| Formula | Symmetry | Case | Theory | Remark | Result |
|---|---|---|---|---|---|
| unpassivated, adsorbate-free Ge(001) surface, 2×1 | - | reaction 2 As (top layer) → As2(g) + a dimer vacancy (desorption of a group V dimer) at the two atoms of one dimer (bare As and bare As), periodic surface cell, 2.56 nm² | HSE06-D3(BJ)//r2SCAN+rVV10 | not checked against measurements; no saddle was found | activation energy barrier (Ea) 5.03 eV |
| alpha-quartz SiO2 | P3221 | C on O's site next to interstitial K, charge -1, C1 symmetry, local vibrational mode: the only one, in a phonon gap | r2SCAN | - | KE(defect C)/KE(mode) 0.37; fractional contribution of a nearby oxygen atom to the kinetic energy of the mode (greater of 2 such contributions) 0.19; fractional contribution to the mode kinetic energy from a Si neighbour 1.76 Å away from the C of the defect 0.08; fractional contribution of a nearby silicon atom to the kinetic energy of the mode (greater of 2 such contributions) 0.06; fractional contribution to the mode kinetic energy from a Si neighbour 1.75 Å away from the C of the defect 0.03; fractional contribution of a nearby silicon atom to the kinetic energy of the mode (lesser of 2 such contributions) 0.03 |